Simulation summary

La2MnVO6 [P2_1/c, no. 14] by r2SCAN+U => cell volume per atom 12.5 Å³ per atom
MgxZn1−xTe (x = 0.5) [P6_3mc, no. 186], chemically disordered alloy by r2SCAN+rVV10 => cell volume per atom 30.7 Å³ per atom
Li3InSb2 [Ibam, no. 72] by r²SCAN => cell volume per atom 24.2 Å³ per atom
LaCu0.75Ga0.25O3 [R-3c], random alloy by r²SCAN => cell volume per atom 11.6 Å³ per atom
NixMg1−xWO4 (x = 0.75) [P2/c, no. 13], chemically disordered alloy by r2SCAN+U => cell volume per atom 10.8 Å³ per atom
Cu2HgSiSeS3 [Pmn2_1, no. 31], chemically disordered alloy by r²SCAN => cell volume per atom 20.0 Å³ per atom
TiAl0.5Ga0.5 [P4/mmm], random alloy by r²SCAN => cell volume per atom 15.7 Å³ per atom
GdTixAl1−xO3 (x = 0.875) [Pnma, no. 62], chemically disordered alloy by r2SCAN+U => cell volume per atom 11.7 Å³ per atom